Calculated properties

Calculations on random substitution of nickel by palladium in nickel silicide (NiSi) in Pnma, orthorhombic (6% of Ni sites, equivalent to 3.1 per 100 total lattice sites) with GGA-PBEsol yield a calculated density of 6.21 g/cm3 and a volume dilatation referred to a perfect lattice of as many sites (uncertain by no less than 0.5 percentage points) of 1.4 %. With BEEF-vdW on rev-vdW-DF2 geometries, we obtain for an ordered monolayer of the thiol C6H6S (R-SH → RS* + ½ H2, R = phenyl) on bare Ir(111) (3.93 molecules per nm², 2 per cell) (remark: not checked against measurements; a thicker slab probably binds a little more strongly) a reaction energy per molecule relative to the uncoated surface and gas-phase molecules (negative = favorable) of -1.40 eV. Calculations on wurtzite GaN co-doped with Be (8.33% of cation sites) and Zr (8.33% of cation sites) (stress-free, single Ga40Be4Zr4N48 special quasirandom structure, collective polarization reversal through the hexagonal-BN-like intermediate) with HSE06 on r²SCAN+rVV10 geometries (remark: not checked against measurements) yield an energy barrier for polarization reversal of 361.3 meV per formula unit. With r2SCAN meta-GGA, we obtain for the Si–Nb complex (Si_Hf–Nb_Hf) in m-HfO2 (total magnetic moment 1 μB for q = 0 and 2 μB for q = -1, metastable configuration at q = -1) (remark: the host also self-traps holes; such values missed their lab check) a PL band width W(0 K) for hole capture by the -1 state of 0.51 eV. With r²SCAN+rVV10 with HSE06 band edges, we obtain for Sb replacing Ge (Sb_Ge) in ordered GeSe0.75S0.25 in P-1, triclinic (ordered alloy, 2i, first shell of 1 S plus 2 Se averaging 2.53 Å, optimal growth conditions for this defect, elemental-referenced chemical potentials 0 eV for Sb and 0 eV for Ge) (remark: not checked against measurements) a formation energy at the VBM for charge state +1 of -0.26 eV, a formation energy at the VBM for charge state -1 of 1.95 eV and a defect formation energy at mid-gap of 0.47 eV. Calculations on an O atom (bonded to 1 In, 1 Ga and 1 Zn; 1.73 Å from the defect) at an O vacancy holding two H (charge 0; as one H on metal and a hydroxyl; the missing O was bonded to 3 In; nearest metals In at 2.0 Å, In at 2.2 Å, In at 2.3 Å, Zn at 3.0 Å and In at 3.2 Å) in amorphous InGaZnO4 with LAK on r²SCAN geometries (remark: such values missed their lab check; a learned potential made the glass; includes a lasting rearrangement of the glass; the sign means little, as η is near 1) yield a ¹⁷O C_Q of 3.40 MHz. With r²SCAN molecular dynamics, we obtain for the recoil ejection of H from the surface of Si0.5Ge0.5(100):OH,H with OH at the Si and H at the Ge of each dimer, alternating sides of the row (H atom 0.64 Å below the topmost atom, with 1 H-Ge bond to the surface, 3.315 eV recoil along the outward surface normal, 1.22 nm² cell, 0 K, single trajectory) a normal kinetic energy of the H atom at 2.26 fs of 2.33 eV, a normal kinetic energy of the H atom at 5.22 fs of 1.08 eV, a normal kinetic energy of the H atom at 9.55 fs of 0.50 eV and a normal kinetic energy of the H atom at 15.58 fs of 0.25 eV. With LC-ωPBE-D3(BJ)/SMD//B3LYP-D4, we obtain for hydrolysis of the Si–O bond in the SiO2 cluster model SiF3-OSiH3 by H2O in aqueous solution (associative mechanism in pure water, 6 extra explicit H2O, alternative to the lowest-energy path found) (remark: this method missed its lab check; rough, as a constrained structure stands in for a saddle) a largest free energy barrier at 25 °C measured from the reactants or any preceding minimum of 33.6 kJ/mol. With DD-r²SCAN, we obtain for interstitial O (O_i) in β-Ga2O3 in C2/m, monoclinic (total magnetic moment 1 μB for q = +1 and 0 μB for q = 0) (remark: the host also self-traps holes; such values missed their lab check) a vertical emission energy for radiative hole capture at charge state 0 of 0.51 eV and a vertical valence-band-to-defect transition energy, initial charge +1 of 3.96 eV. Calculations on the N–Ge complex (N_O–Ge_Y) in cubic Y2O3 (charge -1, spin 1/2, on the Y site with 6 O at a mean 2.28 Å, about C1 symmetry, nucleus: O with 3 Y at 2.19 to 2.20 Å, 2.9 Å from the atom with the most spin) with r²SCAN on HSE06 geometries (remark: this charge is never the stable one) yield an e²qQ/h for ¹⁷O of -0.62 MHz and a spin density integrated over the atom's Voronoi cell of 0.042 electrons. Calculations on the recoil ejection of ZrF from the surface of fluorinated monoclinic ZrO2(001), with 7.5 bridging F per nm² (kick along the outward normal to the group ZrF as a whole with ligands that it shared with its neighbours, which has 4 Zr-O, 1 Zr-F and 1 F-Zr bonds to the surface and whose Zr lies 1.14 Å below the highest atom, 1.07 nm² cell at 0 K) with r²SCAN+rVV10 on r²SCAN geometries (remark: not checked against measurements) yield a neutral ZrF removal energy at frozen geometry of 20.24 eV. With HSE06 on r²SCAN+rVV10 geometries, we obtain for polar orthorhombic (Pca21) Hf0.5Zr0.5O2 ((011) film at +1% biaxial strain, one quasi-random Hf16Zr16O64 cell, uniform polarization reversal with the polar and spacer layers swapping roles) (remark: not checked against measurements) an energy barrier for polarization reversal of 63.2 meV per formula unit.